Simulation summary

Q: What does LDA give for monoclinic NaSr2AcTe4 in #10?
A: The calculated band gap is 0.94 eV.

Q: What does PBEsol give for monoclinic Mg4NbS4O in #8?
A: The calculated band gap is 0.00 eV.

Task: estimate the HSE12s result for infinite-layer SrCuO2 in P4/mmm.
Answer: calculated band gap 0.00 eV
When SrCuO2 (phase not stated) is measured, the optical gap is 1.8 eV (charge-transfer gap).

Q: What does r2SCAN give for NaCl-type TlI?
A: The calculated band gap is 2.47 eV.
In experiments on TlI (Cmcm), the band gap is 2.8 eV.